crystal; case; method; remark; result
Cl_O in amorphous In-Ga oxide (In:Ga = 3:1); E_F at the conduction band edge, referenced to half the total energies of Cl2 and O2; DD-PBE0; "a learned potential made the glass; not checked against measurements; some sites trap no further electrons"; standard deviation over sites of the formation energy (charge +1) 0.31 eV
the reaction RuF5* → RuF4* + F* on Ru/Si-terminated CsCl-type RuSi(110) precovered with 14.4 Si per nm²; 0.97 nm² cell; optB88-vdW//rev-vdW-DF2; "the same calculation in rev-vdW-DF2 missed its lab check on clean surfaces' barriers; no saddle was found on the path; further bonds break past the saddle"; energy of the proposed path's top relative to the gas-phase reactant -5.56 eV
monolayer NbOBr2 in the NbOI2 structure; biaxially strained by -1%, initialized in a polar state and then relaxed; DFT-LDA; "the same calculation in r2SCAN+rVV10 missed its lab check; it has no polar well"; polar displacement of the metals along the metal-oxygen chain axis 0.000 Å
pristine MgO(100); C atom (bonded to O and 2 C) of intact adsorbed hexafluoroacetylacetone (enol), adsorption density 0.71 nm⁻²; r2SCAN+rVV10; "at best metastable, as a reacted form is lower; a bond of the surface opens"; "bond length C-O 1.27 Å; shortest bond length C-C 1.38 Å; longest bond length C-C 1.53 Å; height above the adsorbate-free surface's top heavy atom 2.9 Å"